DFT results

the gas-phase dissociative ionization e⁻ + TiEt → Ti⁺ + C2H5 + 2 e⁻ was studied in CCSD(T)//ωB97X-D3(BJ) (remark: not checked against measurements), where its reaction threshold energy from thermochemistry at 0 K equals 8.85 eV. Within PBE0-D3(BJ)//ωB97X-D3(BJ), MoOCl⁻ formation by electron attachment to gas-phase MoOClBr with loss of a neutral bromine atom (remark: not checked against measurements; a ground state's spin is unsure) is found to have a reaction threshold energy from thermochemistry at 0 K of 2.50 eV. dissociative electron attachment to gas-phase SiH(OH) yielding H⁻ and Si(OH) was studied in ωB97M-V//ωB97X-D3(BJ) (remark: not checked against measurements), where its reaction threshold energy from thermochemistry at 0 K equals 2.41 eV. Within CCSD(T)//ωB97X-D3(BJ), the gas-phase dissociative electron attachment e⁻ + GeClBr3 → GeClBr2⁻ + Br (remark: not checked against measurements) is found to have a reaction threshold energy from thermochemistry at 0 K of -0.73 eV. Within ωB97M-V//ωB97X-D3(BJ), the gas-phase dissociative electron attachment e⁻ + SiF3(NEt2) → SiF3 + NEt2⁻ (remark: not checked against measurements) is found to have a reaction threshold energy from thermochemistry at 0 K of 3.90 eV. Within ωB97M-V//ωB97X-D3(BJ), the gas-phase ion-pair formation e⁻ + SiH2(nPr) → SiH2⁻ + nPr⁺ (rearranged) + e⁻ (remark: not checked against measurements) is found to have a reaction threshold energy from thermochemistry at 0 K of 8.61 eV. Within r2SCAN-D4//ωB97X-D3(BJ), the gas-phase dissociative electron attachment e⁻ + ZrCpCl3 → ZrCpCl2 + Cl⁻ (remark: not checked against measurements) is found to have a reaction threshold energy from thermochemistry at 0 K of 1.18 eV. Within ωB97M-V//ωB97X-D3(BJ), the gas-phase dissociative ionization e⁻ + BMe(OMe) → BMe⁺ + OCH3 + 2 e⁻ (remark: not checked against measurements) is found to have a reaction threshold energy from thermochemistry at 0 K of 13.33 eV. Within r2SCAN-D4//ωB97X-D3(BJ), e + GeCl2I2 → Cl + GeClI2+ + 2e (dissociative ionization, gas phase) (remark: not checked against measurements) is found to have a reaction threshold energy from thermochemistry at 0 K of 11.40 eV. the gas-phase dissociative ionization e⁻ + SiH3(OH) → SiH2(OH) + H⁺ + 2 e⁻ was studied in CCSD(T)//ωB97X-D3(BJ) (remark: not checked against measurements), where its reaction threshold energy from thermochemistry at 0 K equals 17.55 eV. Within B2GP-PLYP-D3(BJ)//ωB97X-D3(BJ), the gas-phase dissociative electron attachment e⁻ + Ge(OH)(acac) → Ge(acac)⁻ + OH (acac: acetylacetonato) (remark: not checked against measurements; a ground state's spin is unsure) is found to have a reaction threshold energy from thermochemistry at 0 K of 3.86 eV. the gas-phase dissociative electron attachment e⁻ + 4-FC6H4NH2 → C6H6N (SMILES Nc1cc[c]cc1) + F⁻ (parent molecule: 4-fluoroaniline) was studied in PBE0-D3(BJ)//ωB97X-D3(BJ) (remark: not checked against measurements), where its reaction threshold energy from thermochemistry at 0 K equals 2.14 eV.